Computed values

LuPd2Si2 [I4/mmm] by r²SCAN+SOC => density of states N(E) averaged over approximately E<sub>F</sub> ± 0.4 eV 0.453 states/eV per atom
MnAu<sub>9</sub>Ag<sub>2</sub> [P4/mmm, No. 123], neutral hydrogen interstitial defect, 24 atoms per supercell by vdW-DF-C09 (remark: not the ground state) => density of states N(E) averaged over approximately E<sub>F</sub> ± 0.4 eV 0.331 states/eV per atom, spin polarization P close to the Fermi level -20.98 %, total spin moment m<sub>s</sub> of the cell 8.759 μ_B, maximum site-projected spin moment 4.166 μ_B
MnFe<sub>2</sub>ZnN [P4/mmm, No. 123], cobalt atom occupying an iron lattice site, 1 of 12 replaced by PBEsol+DMFT => maximum PM-phase persistent d-shell moment 1.907 μ_B, max. d-shell μ<sub>inst</sub> 2.600 μ_B
ordered Sc<sub>0.6</sub>Ga<sub>0.4</sub>N [Immm, No. 71] by PBEsol => average volume per atom 10.6 Å³/atom
CrIr<sub>5</sub> [Amm2, No. 38], neutral missing iridium atom (site 2 of 5), 36 atoms per supercell by mBEEF => density of states N(E) averaged over approximately E<sub>F</sub> ± 0.4 eV 0.921 states/eV per atom
NbSnS<sub>3</sub>Se [P3m1, No. 156], nitrogen atom occupying a sulfur lattice site (site 6 of 6), 1 of 18 replaced by HSE06+D3(BJ) => energy of substitution 1.42 eV
arsenic [P-3m1, No. 164] by r²SCAN+D4 => density of states N(E) averaged over approximately E<sub>F</sub> ± 0.2 eV 0.103 states/eV per atom
barium nickelate [P6<sub>3</sub>mc, No. 186], tantalum atom occupying a nickel lattice site, 1 of 6 replaced by PBE0 (remark: doubtful) => computed widest DOS gap near the Fermi level E<sub>F</sub> 2.306 eV
NaCr<sub>5</sub>Se<sub>8</sub> [C2/m, No. 12], neutral interstitial selenium, 28-atom supercell, referenced to the pure elements by BLYP (remark: doubtful: it includes the strain energy of another functional's geometry) => defect formation energy 1.84 eV
Cs4CuNi3As4 [P1] by HSE06 => computed energy gap 0.00 eV
HfCoGe<sub>2</sub> [P4/nmm, No. 129], tungsten atom occupying a hafnium lattice site, 1 of 8 replaced by PBEsol => energy of substitution 2.36 eV
cesium silver bismuth chloride double perovskite, potassium atom occupying a silver lattice site, 1 of 4 replaced by HSE06 (remark: doubtful: it includes the strain energy of another functional's geometry) => energy of substitution -2.72 eV